Compound & Case & Method & Product Si-Cl bond length (new bond) [Å] & Product N-Cl bond length (new bond) [Å] \\
\hline
NH₂/NH-terminated β-Si₃N₄(0001) (6.0 NH₂/nm², 6.0 NH/nm²) & etch step (*N)2(*NH)SiCl + Cl2(g) → (*N)(*NH)SiCl2 + *NCl (Cl2 breaking the Si-N back bond (to *N)), in-plane cell area of 1.50 nm² & r2SCAN+rVV10 & 2.34 & 1.77 \\